First-principles data

* amorphous InGaZnO4, one H2O molecule, at one cell's bottleneck, centred 1.65 Å from the nearest atom of the undisturbed glass, closest contact H to O 1.35 Å: rev-vdW-DF2 on r2SCAN+rVV10 geometries (remark: not checked against measurements; a learned potential made the glass; bonds of the glass change; for the intact gas, which may also react with the glass; the gas reacts beyond the saddle) activation energy for permeation, from the gas phase to the top of the easiest path through the glass 2.76 eV, overall diffusion barrier along the optimal minimum-energy path (MEP) through the glass, referenced to the lowest-energy site 2.95 eV
* Ir(acac)(CO)2 adsorbed on Ir(111) precovered with 5.6 NH per nm², 1.61 nm² cell, acac: acetylacetonate: rev-vdW-DF2 (remark: the layer rearranges into a higher form than its reference, and a lower one may exist; the layer has a lower arrangement that the search missed; the search may have missed a lower arrangement of the layer) Bader net charge Q_ads -0.49 e, adsorption-induced work function shift Δφ 0.16 eV, highest harmonic vibrational frequency of the adsorbate 3098 cm-1